First-principles data

Task: estimate the HSE06 hybrid DFT result for the Rh(Al) defect in rhombohedral LAO.
Answer: nearest-neighbor Rh-O distance (charge state +2) 1.88 Å, Rh dopant offset from the lattice site at q = +2 0.00 Å, nearest-neighbor Rh-O distance (charge state +1) 1.94 Å, Rh dopant offset from the lattice site at q = +1 0.00 Å, nearest-neighbor Rh-O distance (charge state 0) 2.00 Å and Rh dopant offset from the lattice site at q = 0 0.00 Å

Task: estimate the r2SCAN meta-GGA result for the Rh(Ti) defect in rhombohedral PZT 50/50 (Pb2ZrTiO6) (R3m, No. 160).
Answer: nearest-neighbor Rh-O distance (charge state -1) 2.03 Å, Rh dopant offset from the lattice site at q = -1 0.12 Å, nearest-neighbor Rh-O distance (charge state -3) 2.03 Å and Rh dopant offset from the lattice site at q = -3 0.80 Å